Task: estimate the PBEsol result for C40 tantalum digermanide(0001) (d_slab = 4.5 Å).
Answer: density of electronic states g(E) within roughly 0.2 eV on either side of the Fermi level 0.648 states/eV per atom

Task: estimate the r²SCAN result for Ge5C (P3m1).
Answer: density of electronic states g(E) within roughly 0.2 eV on either side of the Fermi level 0.072 states/eV per atom

Task: estimate the r²SCAN+rVV10 result for In2SiS (R3m).
Answer: density of electronic states g(E) within roughly 0.2 eV on either side of the Fermi level 0.146 states/eV per atom

Task: estimate the LDA result for the (100) surface of rammelsbergite (NiAs2) (Pnnm) (9.3 Å film) (remark: doubtful).
Answer: density of electronic states g(E) within roughly 0.2 eV on either side of the Fermi level 0.306 states/eV per atom

Task: estimate the PBE result for the (11-20) surface of stumpflite (PtSb) (d_slab = 4.2 Å).
Answer: density of electronic states g(E) within roughly 0.2 eV on either side of the Fermi level 0.367 states/eV per atom

Task: estimate the PBE+D3 result for Cu3Ti-type SnCu3.
Answer: density of electronic states g(E) within roughly 0.2 eV on either side of the Fermi level 0.260 states/eV per atom

Task: estimate the PBEsol result for MoWTa(100) (I4mm) (d_slab = 9.5 Å).
Answer: density of electronic states g(E) within roughly 0.2 eV on either side of the Fermi level 0.951 states/eV per atom

Task: estimate the PBEsol result for PtSnTe4 (C2/m).
Answer: density of electronic states g(E) within roughly 0.2 eV on either side of the Fermi level 0.438 states/eV per atom

Task: estimate the LDA result for rock-salt ZrN (Fm-3m).
Answer: density of electronic states g(E) within roughly 0.2 eV on either side of the Fermi level 0.321 states/eV per atom and average Fermi velocity 10.51 10⁵ m/s

Task: estimate the revPBE result for a slab model of the (0001) surface of elemental antimony (ca. 7 Å thick, outermost antimony exchanged for arsenic).
Answer: density of electronic states g(E) within roughly 0.2 eV on either side of the Fermi level 0.152 states/eV per atom

Q: What does optB88-vdW give for diamond-cubic germanium (Fd-3m) (remark: doubtful)?
A: The density of electronic states g(E) within roughly 0.2 eV on either side of the Fermi level is 0.013 states/eV per atom.

Task: estimate the PBE result for the (100) surface of PrSbTe (P4/nmm) (4.4 Å film).
Answer: density of electronic states g(E) within roughly 0.2 eV on either side of the Fermi level 1.765 states/eV per atom, spin polarisation near the Fermi level 90.13 % and largest on-site spin moment 2.038 μ_B